{"compound": "ordered AuI2Br0.5Cl0.5", "space_group": "Pm", "method": "r2SCAN meta-GGA", "atomic volume [A^3/atom]": 36.6}
{"compound": "Ag1 Al2 Pd6", "space_group": "Fmmm", "method": "MACE-MPA-0 (machine-learned potential)", "K0 [GPa]": 143}
{"compound": "moganite (SiO2)", "space_group": "C2/c", "system": "under uniaxial strain of +1.5% in the [100] direction", "expt.": "SiO2 (amorphous): electron mass = 0.5 m_e (film, tunnelling effective mass, thermally grown thin oxide, Fowler-Nordheim tunnelling)", "method": "DFT (PBEsol)", "me* [m_e]": 0.51}
{"compound": "CrPd4Au3", "space_group": "I4/mmm", "system": "no spin", "method": "DFT-LDA", "N(E) within ~0.4 eV of EF [states/eV per atom]": 1.160}